First-principles data

amorphous InGaZnO4, O atom (bonded to 1 Ga and 2 Zn; to 1 In, 1 Ga and 1 Zn without the defect; 2.91 Å from the defect) at an O vacancy holding one H (charge -1; as H on metal; the missing O was bonded to 1 Ga and 2 Zn; nearest metals Ga at 1.8 Å, Zn at 2.1 Å, In at 2.5 Å, Zn at 3.0 Å and Zn at 3.4 Å) | DFT (r2SCAN) (remark: such values missed their lab check; a learned potential made the glass; metals trap two of the electrons, and in HSE06 such forms are almost never as stable as charge +1; includes a lasting rearrangement of the glass) | quadrupole coupling C_Q of ¹⁷O 5.28 MHz | field-gradient asymmetry η 0.49
In2O3 in the amorphous phase, O atom (bonded to 3 In; 3.75 Å from the defect) at interstitial H (charge +1; as a hydroxyl; nearest metals In at 2.6 Å, In at 2.6 Å, In at 2.6 Å, In at 3.1 Å and In at 3.5 Å) | DFT (r2SCAN) (remark: such values missed their lab check; a learned potential made the glass) | quadrupole coupling C_Q of ¹⁷O 5.76 MHz | field-gradient asymmetry η 0.05